{"compound": "cubic Laves phase HfCo2", "method": "LAK", "spin moment of Hf [μB]": 0.42, "spin moment of Co [μB]": 1.66}
{"compound": "B2 HfCo", "space_group": "Pm-3m", "method": "PBEsol", "spin moment of Hf [μB]": 0.02, "spin moment of Co [μB]": 0.31}
{"compound": "C14 Laves phase HfMn2", "method": "PBE+D3", "spin moment of Hf [μB]": 0.09, "spin moment of Mn [μB]": 0.96}
{"compound": "C15 HfZn2", "method": "MS2", "spin moment of Hf [μB]": 0.38}